| formula | system | theory | remark | result |
|---|---|---|---|---|
| gaseous CuCl(PMe3)⁻ | doublet, anion of: chloro(trimethylphosphine)copper | ωB97X-D3(BJ) | the ion is at best metastable | Cu–Cl interatomic distance 2.296 angstrom; Cu–P interatomic distance 2.258 angstrom; angle Cl-Cu-P 99 degrees |
| the gas-phase ligand exchange CuCl + SiH2I2 → CuI + SiH2ClI | - | ωB97X-D3(BJ) | - | internuclear separation of the reacting Cu–Cl bond in the first reactant 2.08 angstrom; Mayer bond order (MBO) of the reactive Cu–Cl bond in the first reactant 0.94; q_Hirshfeld(Cu) in the first reactant 0.42 e; Si–I bond length (reacting bond, second reactant) 2.41 angstrom; MBO(Si–I) for the reacting bond in the second reactant 1.18; q(Si) (Hirshfeld, second reactant) 0.24 e |
| CuCl + HI → CuI + HCl (gas-phase protonolysis) | - | ωB97X-D3(BJ) | - | internuclear separation of the reacting Cu–Cl bond in the first reactant 2.08 angstrom; Mayer bond order (MBO) of the reactive Cu–Cl bond in the first reactant 0.94; q_Hirshfeld(Cu) in the first reactant 0.42 e; H–I bond length (reacting bond, second reactant) 1.61 angstrom; MBO(H–I) for the reacting bond in the second reactant 0.99 |
| exit-channel complex of the protolysis CuCl(g) + HI(g) → CuI(g) + HCl(g) | total electron spin 0 | ωB97X-D3(BJ) | - | r_Cu–Cl (bond cleaved in the reaction) 2.26 angstrom; MBO(Cu–Cl) for the bond broken during the reaction 0.45; r_H–I (bond cleaved in the reaction) 4.96 angstrom; MBO(H–I) for the bond broken during the reaction 0.00; Cu–I separation for the bond created by the reaction 2.37 angstrom; Mayer bond order of the Cu–I bond formed in the reaction 1.01 |